Simulation summary

Rh2AuIn (P4/mmm) | r²SCAN | colour parameter L*: 80 | a* value: 0.00 | colour coordinate b*: 4 | C*_ab: 4
tetragonal TiPd9Zn2 (No. 123) | r²SCAN | colour parameter L*: 86 | a* value: -3 | colour coordinate b*: 8 | C*_ab: 8
HfPtCuZn (F-43m) | r²SCAN | colour parameter L*: 69 | a* value: 19 | colour coordinate b*: 7 | C*_ab: 21
YSc2Au4In (R-3m) | r²SCAN | colour parameter L*: 80 | a* value: 2 | colour coordinate b*: 10 | C*_ab: 10